Simulation summary

r2SCAN, with a core hole run on Ti2CuIn (space group I4/mmm), element: Ti finished: mean Ti 2p3/2 core-level binding energy from core-hole calculations = 453.58 eV, range of Ti 2p3/2 core-level binding energies across sites = 0.74 eV